Within r²SCAN, hexagonal CuSnTi (P6<sub>3</sub>mc, No. 186) is found to have a density of 7.59 g/cm³, an energy above competing phases of 8 meV/atom, a cohesive energy of 4.18 eV/atom and a states at Fermi level of 0.39 per eV per atom. Within HSE06, AgInGeSe₂S₂ (C2, no. 5) is found to have a calculated least direct gap of 2.37 eV. RbKNa2Bi2Si2O7(CO3)2 (P1) was studied in r²SCAN+rVV10 (remark: or more), where its hole mass in the heaviest direction equals 50 mₑ. Within r²SCAN, Cu4ScIn3Si4S16 (P-4) is found to have a shear modulus of 21 GPa and a Young's modulus of 54 GPa. The (210) surface of MgZr2Cu2 (P4/mbm) was studied in r²SCAN, where its surface energy equals 1.7 J/m². As measured, Ba2O4Ti (P21/c) has a formation enthalpy of -2233.4 kJ/mol (monoclinic, 298 K). Within HSE06, monoclinic Ba<sub>2</sub>O<sub>4</sub>Ti is found to have an energy of formation of -3.1 eV per atom. NaTaWS4 (Pmmn) was studied in r²SCAN, where its volume equals 20 Å³ per atom. Within HSE06, orthorhombic Na<sub>2</sub>O<sub>3</sub>Ti (Cmc2<sub>1</sub>, No. 36) is found to have a calculated band gap of 5.8 eV. NiCo2S4 (Fd-3m) was studied in r²SCAN, where its density equals 5.04 g/cm³, its energy above competing phases equals -2 meV/atom, its cohesive energy equals 4.24 eV/atom and its states at Fermi level equals 0.42 per eV per atom. monoclinic Na<sub>8</sub>GdGa<sub>6</sub>Ge<sub>5</sub>O<sub>24</sub>(CH<sub>4</sub>)(BH<sub>4</sub>) (P2, No. 3) was studied in r²SCAN, where its volume equals 15 Å³ per atom. Within HSEsol, NH4Cu2Mg2Br7 (Pc) is found to have a net moment of 0.0 μB per atom. tetragonal Ge<sub>2</sub>Ho<sub>2</sub>In(100) surface (P4/mbm, No. 127) was studied in r²SCAN, where its work function equals 3.9 eV. CrOF (Pmmn) was studied in r²SCAN+U+rVV10, where its density equals 4.50 g/cm³ and its energy above competing phases equals 43 meV/atom. Within r²SCAN with spin-orbit coupling, Zn5S3F4 (C2221) is found to have a band gap with spin-orbit coupling in r2SCAN of 2.62 eV. In the lab, GaAs (F-43m) shows a formation enthalpy of -71 kJ/mol (298 K). Within r²SCANh, wurtzite GaAs (P63mc) is found to have an energy of formation of -0.5 eV per atom. Within r²SCAN+rVV10, trigonal Ag<sub>2</sub>Ca<sub>3</sub>P<sub>4</sub>Sn<sub>2</sub> (P-3m1, No. 164) is found to have a net moment of 0.0 μB per atom.